Computed values

When the etch step *Zr + *OH + HF(g) + NH3(g) → *Zr-F + H2O(g) + NH3(g) (HF turning OH into H2O, with NH3 as the proton's relay) on monoclinic-phase ZrO$_2$(001) hydroxylated to 7.5 bridging OH per nm² (in-plane cell area of 1.07 nm²) is calculated with RPBE//r2SCAN+rVV10 (remark: not checked against measurements; a better way to the gas may need less; the product is barely a minimum), the combined desorption energy of the two volatile products is 0.60 eV. We ran rev-vdW-DF2//r2SCAN+rVV10 on the etch step *Ga + *OH + HCl(g) + H2O(g) → *Ga-Cl + H2O(g) + H2O(g) (HCl turning OH into H2O, with H2O as the proton's relay) on Ga$_2$O$_3$(010) (β phase) with a hydroxylated surface of 5.8 terminal and 5.8 bridging OH per square nanometre (in-plane cell area of 1.37 nm²) (remark: not checked against measurements; a better way to the gas may need less) and found that its combined desorption energy of the two volatile products is 1.81 eV.